First-principles data

## Ru(0001) with one hcp-bound O atom per four top-layer Ru atoms (2×2 periodicity), N atom (bonded to 2 C and Zr; one of 2 alike) of intact adsorbed ZrCp(NMe2)3, coverage 0.99 × 10¹⁴ cm⁻²
r²SCAN ΔSCF on r²SCAN+rVV10 geometries results
remark: not checked against measurements
initial-state part of the N 1s shift (relative to N bonded to 2 C and Zr in gaseous ZrCp(NMe2)3, after adding the adsorbate-free surface's work function): 1.74 eV

## adsorbate-free Mo (110) facet, N atom (in C4H12N2Sn; bonded to 2 C and Sn) of reacted Sn(NMe2)4 (split into C4H12N2Sn (on Mo) and 2 × C2H6N (on Mo)), coverage 0.89 × 10¹⁴ cm⁻²
r²SCAN ΔSCF on r²SCAN+rVV10 geometries results
remark: not checked against measurements; other products may be lower
initial-state N 1s binding-energy shift vs. N bound to 2 C and Sn in Sn(NMe2)4(g), with the adsorbate-free surface's work function added: 1.28 eV

## bare RuAl(110), N atom (bonded to 2 C and Ti; N-C 1.45 Å, N-Ti 1.99 Å) of intact adsorbed Ti(NMe2)4, coverage 1.00 per nm²
r²SCAN ΔSCF on r²SCAN+rVV10 geometries results
remark: not checked against measurements
initial-state part of the N 1s shift (relative to N bonded to 2 C and Ti in gaseous Ti(NMe2)4, after adding the adsorbate-free surface's work function): 1.34 eV

## Si0.5Ge0.5(100)-(2×1):H with one H per dimer atom, N atom (in C5H9N2, which has no bond to the surface; bonded to 3 C; one of 2 alike) of reacted 1,3-dimethylimidazol-2-ylidene (turned into C5H9N2 (with H from the slab, with no bond to the surface)), coverage 0.82 × 10¹⁴ cm⁻²
r²SCAN ΔSCF on r²SCAN+rVV10 geometries results
remark: not checked against measurements; one random arrangement of the alloy; other products may be lower
initial-state part of the N 1s shift (relative to N bonded to 3 C in gaseous IMe): 1.30 eV

## TiN(111) with a mixed O/OH termination (O:OH = 2:1) filling all sites of the next N layer, N atom (bonded to 2 H, and to Ti of the surface) of intact adsorbed NH2, coverage 1.08 × 10¹⁴ cm⁻²
r²SCAN ΔSCF on r²SCAN+rVV10 geometries results
remark: not checked against measurements; an idealized termination; at best metastable, as a reacted form is lower; a bond of the surface opens
nitrogen 1s chemical shift (initial-state part, relative to nitrogen bonded to 3 H in NH3 vapour, after adding the work function of the surface without adsorbates): 0.55 eV

## CoSi2(111) (bare, Si-Co-Si termination), N atom (in C3H10AlN; bonded to 3 C and Al) of reacted AlH3(NMe3) (split into C3H11AlN (on Co and Si) and H (on Co)), coverage 0.91 × 10¹⁴ cm⁻²
r²SCAN ΔSCF on r²SCAN+rVV10 geometries results
remark: not checked against measurements; other products may be lower
initial-state part of the N 1s shift (relative to N bonded to 3 C and Al in gaseous AlH3(NMe3), after adding the adsorbate-free surface's work function): 1.83 eV

## BN (F-43m), substitutional C impurity at the N site, charge +1, atom: N with 4 B at 1.51 to 1.62 Å, 2.6 Å from the defect
r²SCAN ΔSCF results
remark: such values missed their lab check
N 1s initial-state CLS vs. defect-free bulk: 1.04 eV

## adsorbate-free Cu (111) facet, N atom (in C3H11AlN; bonded to 3 C and Al) of reacted AlH3(NMe3) (split into C3H11AlN (on Cu) and H (on Cu)), coverage 1.14 × 10¹⁴ cm⁻²
r²SCAN ΔSCF on r²SCAN+rVV10 geometries results
remark: not checked against measurements; other products may be lower
initial-state part of the N 1s shift (relative to N bonded to 3 C and Al in gaseous AlH3(NMe3), after adding the adsorbate-free surface's work function): 1.45 eV

## SiO2 (amorphous, dried, strained and exposed Si, free OH: 1.4/nm²), N atom (bonded to C and N) of intact adsorbed 1,2,4-triazole, coverage 0.69 × 10¹⁴ cm⁻²
r²SCAN ΔSCF on r²SCAN+rVV10 geometries results
remark: not checked against measurements; one small patch, and a learned potential made the glass; the surface is metastable, as it has a lower form
initial-state part of the N 1s shift (relative to N bonded to C and N in gaseous triazole): 2.24 eV

## bare Ir(111), N atom (in C3H9AlN; bonded to 3 C and Al) of reacted AlH3(NMe3) (split into C3H9AlN (on Ir) and 3 × H (on Ir)), coverage 0.98 per nm²
r²SCAN ΔSCF on r²SCAN+rVV10 geometries results
remark: not checked against measurements; other products may be lower
initial-state part of the N 1s shift (relative to N bonded to 3 C and Al in gaseous AlH3(NMe3), after adding the adsorbate-free surface's work function): 3.10 eV

## adsorbate-free Rh (111) facet, N atom (in C6H18N3Sn; bonded to 2 C and Sn) of reacted Sn(NMe2)4 (split into C6H18N3Sn (on Rh) and C2H6N (on Rh)), coverage 1.01 × 10¹⁴ cm⁻²
r²SCAN ΔSCF on r²SCAN+rVV10 geometries results
remark: not checked against measurements; other products may be lower
initial-state N 1s binding-energy shift vs. N bound to 2 C and Sn in Sn(NMe2)4(g), with the adsorbate-free surface's work function added: 1.63 eV

## pristine β-Si3N4(0001), surface N atom (bonded to N and Si; 0.6 Å above the adsorbate-free surface's top heavy atom) beside reacted O3 (split into O (on Si) and O2 (on N and Si)), coverage 0.67 × 10¹⁴ cm⁻²
r²SCAN ΔSCF on r²SCAN+rVV10 geometries results
remark: its lab check passed, but had no case like this; the surface is metastable, as it has a lower form; other products may be lower
initial-state component of the N 1s binding energy shift with respect to the substrate line: 2.19 eV

## Si3N4/Al0.25Ga0.75N (polar faces), N atom (bonded to 3 Ga at 1.87 to 1.88 Å; 3.6 Å from the defect's centre; 0.8 Å into the Al0.25Ga0.75N from the interface at the N face (000-1) of Al0.25Ga0.75N) at a Si dangling bond (backed by three N) (charge 0; spin moment 1 μB; 1.0 Å into the amorphous Si3N4 from the interface at the N face (000-1) of Al0.25Ga0.75N) in a stack
PBEsol ΔSCF on HSE06 geometries results
remark: atoms' shifts narrowly missed their lab check; one small model of the interface
initial-state contribution to the N 1s core-level shift relative to the mean line position inside defect-free Al0.25Ga0.75N: -0.53 eV
N 1s final-state shift vs. the average peak position in the interior of the pristine Al0.25Ga0.75N: -0.16 eV

## hydroxylated bixbyite In2O3(111), with 3.4 bridging OH per nm², N atom (in C9H24HfN3; bonded to 2 C and Hf; accepting an H bond from O) of the adsorbed product of the step O-H* + Hf(NEtMe)4 → O-Hf(NEtMe)3* + HNEtMe, coverage 0.56 per nm²
r²SCAN ΔSCF on r²SCAN+rVV10 geometries results
remark: not checked against measurements; the product may have lower forms
initial-state contribution to the N 1s core-level shift relative to N bonded to 2 C and Hf in gas-phase Hf(NEtMe)4: -0.03 eV

## 4H-SiC (P63mc), interstitial N, 4H polytype, charge +1, on the C site with 4 Si at 1.88 to 1.90 Å, atom: N with 1 C at 1.33 Å and 2 Si at 1.73 to 1.77 Å, part of the defect
r²SCAN ΔSCF results
remark: such values missed their lab check
N 1s BE shift due to initial-state effects, relative to the N-on-C defect at q = +1: -1.21 eV

## wurtzite GaN (P63mc), interstitial N next to interstitial N, charge +2, atom: N with 2 N at 1.29 to 1.37 Å and 1 Ga at 1.93 Å, part of the defect
r²SCAN ΔSCF results
remark: such values missed their lab check
N 1s initial-state CLS vs. defect-free bulk: 4.78 eV

## bare, unpassivated (110) NiAl, N atom (bonded to 2 C and Sn) of intact adsorbed Sn(NMe2)4, coverage 1.08 × 10¹⁴ cm⁻²
r²SCAN ΔSCF on r²SCAN+rVV10 geometries results
remark: not checked against measurements; partly dissociated, with a bond stretched by over 18%
initial-state N 1s binding-energy shift vs. N bound to 2 C and Sn in Sn(NMe2)4(g), with the adsorbate-free surface's work function added: 1.12 eV

## clean α-Al2O3(0001), N atom (bonded to C and W) of intact adsorbed W(NtBu)2(NMe2)2, coverage 0.73 × 10¹⁴ cm⁻²
r²SCAN ΔSCF on r²SCAN+rVV10 geometries results
remark: not checked against measurements
initial-state part of the N 1s shift (relative to N bonded to C and W in gaseous W(NtBu)2(NMe2)2): 2.32 eV

## adsorbate-free W (110) facet, N atom (in C6H17N3Si; bonded to 2 C and Si) of reacted SiH(NMe2)3 (split into C6H18N3Si (on W) and H (on W)), coverage 0.88 × 10¹⁴ cm⁻²
r²SCAN ΔSCF on r²SCAN+rVV10 geometries results
remark: not checked against measurements; other products may be lower
initial-state part of the N 1s shift (relative to N bonded to 2 C and Si in gaseous SiH(NMe2)3, after adding the adsorbate-free surface's work function): 1.58 eV